First-principles data

Within MEAM (force field), Mn2Fe2Co (space group R3m, no. 160) is found to have a bulk modulus of 165 GPa. A neutral In-on-Al antisite (site 1 of 4) in InAl3P4 (space group P-4m2, no. 115) (32-atom cell) was studied in DD-RSH-CAM, where its calculated widest gap near the Fermi level equals 2.161 eV and its calculated gap between filled and empty levels equals 2.161 eV. Within DFT (PBEsol), Y2Ag2S2TeSe (space group P1, no. 1) is found to have a mean electron mass of 0.42 electron masses. Within PET-MAD-S 1.6 (machine-learned potential), Cu-site Al in L11 PtCu (1 in 16) is found to have a substitution energy of -1.76 eV. Within DFT (LDA), the MgCd2O3 (010) surface (space group Cc, no. 9) (15.6 Å film) (remark: doubtful: it includes the strain energy of another functional's geometry) is found to have a surface energy of 1.18 J/m². Within hybrid DFT (HSE06), the Gd2S3-type Y2O3 (001) surface (12.8 Å film) is found to have an ionization potential of 5.08 eV. Within PBEsol+DMFT, Ta-site Cr in HfTaSe2Te2 (space group Cm, no. 8) (16.7% Cr) is found to have a largest lasting moment of a d shell in the paramagnet of 3.284 μB and a largest instantaneous moment of a d shell of 3.516 μB. Within hybrid DFT (HSE06), S-site Cl (site 6 of 7) in W3MoS7Se (space group Pm, no. 6) (1 in 28) (remark: doubtful: a missing or small moment may come from starting with too little spin, or none) is found to have a calculated widest gap near the Fermi level of 1.364 eV and a calculated gap between filled and empty levels of 0.000 eV. TiNbGa6 (space group P4/mmm, no. 123) was studied in DFT (PBEsol), where its density of states within about 0.4 eV of the Fermi level equals 0.259 states/eV per atom. GaAl3P2As2 (space group P3m1, no. 156) was studied in DFT (r2SCAN), where its lattice constant a equals 3.931 Å and its lattice constant c equals 12.94 Å. Zr2GaN (space group P6_3/mmc, no. 194) was studied in DFT (PBEsol), where its density of states within about 0.4 eV of the Fermi level equals 0.354 states/eV per atom. Within DFT (PBEsol), the (11-20) surface of V3Cr2Al2 (space group R-3m) (10.5 Å film) is found to have a net moment of 0.20 μB per atom. Y-site Gd (site 2 of 2) in Y6As5S (space group C2/m, no. 12) (1 in 18) was studied in DFT (PBEsol), where its density of states within about 0.4 eV of the Fermi level equals 0.202 states/eV per atom, its spin polarisation near the Fermi level equals -10.85 %, its net spin moment of the cell equals 6.955 μB and its largest spin moment on one atom equals 6.936 μB. Within MACE-MPA-0 (machine-learned potential), the VCrMnGe (110) surface (space group F-43m, no. 216) (6.1 Å film) is found to have a surface energy of 1.91 J/m². the Cu2ZrS3 (001) surface (space group C2/m, no. 12) (19.2 Å film) was studied in DFT (r2SCAN), where its electron affinity equals 4.22 eV. Mg4TaNbO9 (space group P3c1, no. 158) was studied in DFT (PBEsol), where its energy of formation equals -2.89 eV per atom.